First-principles data

HSE06 gives O-site C in rock-salt MgO (charge +2, spin 1, about C2v symmetry, nucleus: Mg with 6 O at 2.02 to 2.38 Å, 3.18 Å from the atom with the most spin, mean of 2 alike) (remark: this charge is never the stable one; the isotropic part lacks core polarization) a principal ²⁵Mg hyperfine value (smallest in size) of -0.56 MHz, a principal ²⁵Mg hyperfine value (middle in size) of -0.60 MHz and a principal ²⁵Mg hyperfine value (largest in size) of -1.19 MHz.